Calculated properties

HSE06 gives Ni2AuAg3 (P4/mmm, No. 123) an electronic DOS in a window of about ±0.2 eV centered on the Fermi energy of 0.250 states/eV per atom, a spin polarisation in the vicinity of the Fermi level of -5.58 % and a maximum site-projected spin moment of 1.040 Bohr magnetons. LDA predicts that NbIrCo2 (P4/mmm, No. 123) (ε_biax = -0.8% in the (110) plane) has an electronic DOS in a window of about ±0.2 eV centered on the Fermi energy of 0.856 states/eV per atom, a mean Fermi velocity ⟨v_F⟩ of 3.190 10⁵ m/s, an elastic strain energy of 3.125 meV per atom and an average in-plane stress (tensile positive) of -4.882 GPa. LDA predicts that TiCuCoAl (F-43m) (on the lattice of TiIrCoAl) has an electronic DOS in a window of about ±0.2 eV centered on the Fermi energy of 0.912 states/eV per atom, a mean Fermi velocity ⟨v_F⟩ of 2.408 10⁵ m/s and a maximum site-projected spin moment of 0.000 Bohr magnetons. r2SCAN gives ZrSi2-type HfSi2 (at a pressure of 4 GPa) an electronic DOS in a window of about ±0.2 eV centered on the Fermi energy of 0.207 states/eV per atom.